Formula & Symmetry & Theory & Remark & Share of the crystal's semilocal gap that the face keeps [%] \\
\hline
MgAl2As2Te & Cmc21, No. 36 & derived from a search for surface states (r2SCAN) & - & 89 \\
orthorhombic Cu8SiS6 & - & derived from a search for surface states (r2SCAN) & - & 93 \\
chalcopyrite CuBSe2 & I-42d & derived from a search for surface states (r2SCAN) & - & 66 \\
copper aluminum telluride (CuAlTe2) & Pmc21, No. 26 & derived from a search for surface states (r2SCAN+rVV10) & - & 100 \\
half-Heusler HfIrSb & - & derived from a search for surface states (r2SCAN) & may differ on a face or cut of like energy & 12 \\
InAlO3 & C2/m, No. 12 & derived from a search for surface states (r2SCAN) & - & 98 \\
MgZnAl2GeTe3 & Pc, No. 7 & derived from a search for surface states (r2SCAN) & - & 99 \\
ordered Ga0.5Al0.5P & P-4m2, No. 115 & derived from a search for surface states (r2SCAN) & may differ on a face or cut of like energy & 76 \\
cadmium silicon diphosphide (CdSiP2) & I-42d, No. 122 & derived from a search for surface states (r2SCAN) & may differ on a face or cut of like energy & 78 \\
MgCdBe2Te4 & Pc, No. 7 & derived from a search for surface states (r2SCAN) & may differ on a face or cut of like energy & 93 \\
ZnAl2SiN4 & Pc, No. 7 & derived from a search for surface states (r2SCAN) & - & 68 \\
Al2Ge2O7 & C2/c, No. 15 & derived from a search for surface states (r2SCAN) & may differ on a face or cut of like energy & 95 \\